Calculated properties

* the Ni vacancy on Si-terminated MnP-type NiSi(101), top atoms shifted to the lowest form found in the cut's own cell: r2SCAN (remark: not checked against measurements; may depend on the cell's size; this form of the face wouldn't be stable in equilibrium) effective energy of formation at 300 °C with respect to the bulk stoichiometric crystal -0.28 eV
* the Al adatom on Al-terminated I4/mmm Al4Ca(112), ideal cut, lowest-energy termination: PBEsol (remark: not checked against measurements) effective energy of formation at 300 °C with respect to the bulk stoichiometric crystal 0.46 eV